As measured, FeTiO3 (R-3) has an ordered moment of 4 μB (for Fe, approximate, neutron diffraction).
Q: What does GGA-PBE give for FeTiO3 (R3c)?
A: The largest spin moment on one atom is 3.393 μB.

Task: estimate the PET-MAD-S 1.6 (machine-learned potential) result for hexagonal caesium selenide (Cs2Se) (P6_3/mmc).
Answer: bulk modulus 17 GPa

Task: estimate the GGA-PBEsol result for rhombohedral AlFeLa2O6 (R-3) ((0001) in-plane biaxial strain of -1.6%) (remark: doubtful: the run may have ended in a false, metastable or unconverged electronic or spin state).
Answer: net magnetic moment 0.10 μB/atom

Experiment gives SiC (F-43m) a smallest direct gap of 6.0 eV (cubic, 300 K).
Task: estimate the PBE0@PBE result for 3C-silicon carbide (F-43m).
Answer: computed smallest direct gap 6.397 eV

Task: estimate the GGA-PBE result for trigonal AlI3P3Pt4Tl (P3m1) (uniaxially strained by -4.5% along [0001], zero transverse strain) (remark: doubtful: it relaxed to a cell whose proportions differ from the given one's by over 8%).
Answer: energy relative to the unstrained cell 2.546 meV/atom and uniaxial stress, positive in tension -1.064 GPa

Q: What does r²SCAN give for MoSi2-type Al2Os ((001) in-plane biaxial strain of -1.6%)?
A: The volume is 13.5 Å³/atom.

When Ta2O5 (phase not stated) is measured, the density is 8.02 g/cm³.
Q: What does GGA-PBEsol give for orthorhombic tantalum(V) oxide (Ta2O5) (Cmmm)?
A: The density is 7.584 g/cm³, the mean distance to the nearest neighbour is 1.936 Å, the lattice constant a is 3.845 Å, the lattice constant b is 13.02 Å, the lattice constant c is 3.866 Å and the shortest distance from Ta to another atom is 1.903 Å.

Q: What does BLYP give for trigonal ordered Si0.5Ge0.375Sn0.125 (P3m1)?
A: The volume is 24.7 Å³/atom.